Compound & Symmetry & Theory & Remark & Result & experiment \\
\hline
La4O2Si & Cmcm & r2SCAN meta-GGA & - & mean Bader charge on lanthanum atoms 1.21 e; mean Bader charge on silicon atoms -1.93 e; mean Bader charge on oxygen atoms -1.45 e & - \\
C7H4N2O2 & P2_12_12_1 & r2SCAN+rVV10 & - & energy offset between the first and second valence bands 0.00 eV & - \\
Si6Tc7U4 & Im-3m & r2SCAN meta-GGA & - & electron occupation of the 3p subshell per silicon atom 2.5; occupied Si 3p band center relative to the Fermi level -3.23 eV & - \\
BaCdGeSe4 & Ama2 & HSE06 hybrid DFT & - & calculated E_g 2.5 eV & BaCdGeSe4 (orthorhombic): band gap 1.77 eV \\
AgAlCu2Se4 & I-42m & r2SCAN meta-GGA & metallic, and in good metals electrons carry most of the heat & B/G 6.02; speed of longitudinal sound waves 3.91 km/s; S-wave velocity V_S 1.44 km/s; Debye sound velocity v_D 1.64 km/s; Debye temperature θ_D 173 K; κ_L,min 0.48 W/(m K) & - \\
Al4Ga2NiY & P4/mmm & r2SCAN meta-GGA & - & Y 4d partial density of states at the Fermi level per eV per Y atom 0.26; Ni 3d partial density of states at the Fermi level per eV per Ni atom 0.077; Ga 4s partial density of states at the Fermi level per eV per Ga atom 0.020; Ga 4p partial density of states at the Fermi level per eV per Ga atom 0.17; Al 3p partial density of states at the Fermi level per eV per Al atom 0.13 & - \\
usovite-type Ba2CaCuF14V2 & - & r2SCAN+U & - & calculated E_g (direct) 1.07 eV & - \\
C10H16Br2N2O2S & P-1 & r2SCAN + spin-orbit coupling & - & valence-band spin-splitting energy 0.00 meV; spin-splitting parameter α of the valence band 0.00 eV Å; spin splitting of the conduction band 0.00 meV; conduction band spin splitting parameter α_c 0.00 eV Å & - \\
MgPd8In2 & C2/m & r2SCAN meta-GGA & - & unscreened Drude plasma energy 4.56 eV; smallest eigenvalue of the unscreened plasma frequency tensor 4.17 eV; −ε′/ε″ (633 nm) 0.42; solar energy absorption of an opaque layer 36 %; visible transmittance T_vis at a film thickness of 10 nm 28 %; width of the hyperbolic region 0.00 eV & - \\
Au2BaMg3 & P6/mmm & r2SCAN meta-GGA & - & elastic tensor component C11 73.5 GPa; elastic tensor component C12 33.7 GPa; elastic tensor component C13 40.6 GPa; elastic tensor component C33 83.8 GPa; elastic tensor component C44 27.9 GPa & - \\
CoNi3Se6 & R3 & r2SCAN meta-GGA & - & free-carrier plasma frequency 2.29 eV; √⟨v_F²⟩ 2.61 ×10⁵ m/s; ρ_0 × λ 26.5 ×10⁻¹⁶ Ω m²; smallest principal plasma frequency 2.22 eV; highest plasma frequency ω_p in any direction 2.43 eV; product of resistivity and electron mean free path along the most favourable axis 23.9 ×10⁻¹⁶ Ω m² & - \\
MnAl2AsO8 & Cmmm & r2SCAN+U & - & elastic tensor component C44 136 GPa; elastic tensor component C55 160 GPa; elastic tensor component C66 77.1 GPa & - \\